Computed values

C2H8N8O6Sr (space group C2/c) by HSE06 -> calculated energy band gap 4.6 eV
CaPt2Sb2 (space group P2_1/m) by HSE06 -> calculated energy band gap 0.0 eV
BaSrSb2 (space group Cm) by HSE06 -> calculated energy band gap 0.0 eV
Tl2BeSnF6 (space group P1) by HSE06 -> calculated energy band gap 4.1 eV
C4H10Cl2GaN (space group P2_1/c) by HSE06 -> calculated energy band gap 6.2 eV
TlAgMgSe2 (space group Cmme) by r²SCAN+rVV10 -> calculated energy band gap 1.4 eV
V5Se4S4 (space group C2/m) by r2SCAN -> calculated energy band gap 0.2 eV
SrMnBr4 (space group Cccm) by r²SCAN+U+rVV10 -> calculated energy band gap 4.0 eV
YbZn2(PO4)2 (space group P-1) by HSE06 -> calculated energy band gap 1.0 eV
helvite (Be3Mn4Si3O12S) by r²SCAN+U -> calculated energy band gap 3.9 eV
PtInTeO6 (space group P42nm) by HSE06 -> calculated energy band gap 0.0 eV
C20H28CoNa2O26 (space group P-1) by r²SCAN+U+rVV10 -> calculated energy band gap 2.0 eV